First-principles data

clean Pt(111) surface, surface Pt atom (bonded to 9 Pt, and to C and W of the adsorbate; 0.2 Å above the adsorbate-free surface's top heavy atom) beside the adsorbed product of the step W(CO)5* → W(CO)4* + CO* (earlier: W(CO)6 dissociates at its bond to CO), at a coverage of 0.94/nm² by RPBE ΔSCF on r2SCAN+rVV10 geometries (remark: its lab check passed, but had no case like this; the program warned about the relaxation's electronic state; the product may have lower forms) => core-level Pt 4f7/2 binding energy (from the Fermi level, calibrated to one measured line) 71.09 eV, core-level Pt 4f7/2 binding-energy shift (relative to the substrate's own line) 0.02 eV